Calculated properties

Within HSE06+D3, C4H6N6O3 (space group No. 15) (-1.2% equibiaxial strain in (001)) is found to have a computed band gap of 3.34 eV.
CSe2 (space group Pnma) was studied in rev-vdW-DF2, where its computed band gap equals 2.35 eV.
Within DFT-HSE06, Y2Cr2C3 (space group No. 12) (-2% equibiaxial strain in (001)) is found to have a computed band gap of 0.00 eV.
Within DFT-r2SCAN, Ti3TaNb2GeSi2 (space group No. 44) is found to have a computed band gap of 0.00 eV.
Within HSEsol, double perovskite Ca2LaTaO6 is found to have a computed band gap of 5.32 eV.
ordered CaAl1.5Ga2.5 (space group No. 38) was studied in DFT-HSE06, where its computed band gap equals 0.00 eV.
Ti3Rh6SnPb2 (space group No. 71) (fixed Ti3Rh6SnGe2 cell) was studied in DFT-HSE06, where its computed band gap equals 0.00 eV.
Within HSE06+D3(BJ), C8H7SbO2 (space group No. 4) is found to have a computed band gap of 3.19 eV.
Within HSE12s, cesium silver bismuth chloride (space group No. 139) is found to have a computed band gap of 2.82 eV. Experiment gives Cs2AgBiCl6 (double perovskite, Fm-3m) a band gap of 2.77 eV.
Within DFT-PBEsol, Mg4GaSn5 (space group P4/mmm) (+1% uniaxial strain along [110]) is found to have a computed band gap of 0.00 eV.
Ca2NiPtO6 (space group No. 164) was studied in DD-PBE0, where its computed band gap equals 2.48 eV.
VCu2 (space group Immm) was studied in HISS, where its computed band gap equals 0.00 eV.